Calculated properties

Ag3TaS4 in I-42m | r²SCAN+rVV10 | average volume per atom 21.5 Å³ per atom
tetragonal Ta4N5 in I4/m, (100) surface plane | r²SCAN+rVV10 | workfunction 3.81 eV
sample of ZnTe grown at 700 °C (anion share 0.6) with 10^16.7 As and 10^17.4 O dopant atoms per cubic centimeter | VASP (PBEsol with hybrid band edges) (remark: an upper limit) | log₁₀(compensating charge density/cm⁻³) 12
CeZr2Sb in Cmcm | r²SCAN+rVV10 (remark: the magnetic order is undecided) | max. atomic moment 1.24 μB | saturation magnetization 0.00 T | abs(P(E_F)) 0.0 % | energy change from FM to the most stable non-FM ordering -1.1 meV per magnetic atom
YNiIn in P-62m, (11-21) surface | RPBE (remark: on the YNi side of (11−21), nearest to Ni and Y) | E_a(N2(g) dissociative adsorption, RPBE) 0.50 eV
hexagonal Zr3Si5 in P-62m | r2SCAN meta-GGA | mass per unit volume 5.15 g cm⁻³ | E_coh per atom 5.64 eV atom⁻¹ | D(E_F) 0.55 per eV per atom
InSnF7 in P-1 | r²SCAN+rVV10 | average volume per atom 12.8 Å³ per atom
tetragonal ThPtAlGe2 in I4mm | r²SCAN+rVV10 | mass per unit volume 10.26 g cm⁻³ | decomposition energy (negative if stable) 130 meV per atom | E_coh per atom 5.62 eV atom⁻¹ | D(E_F) 0.31 per eV per atom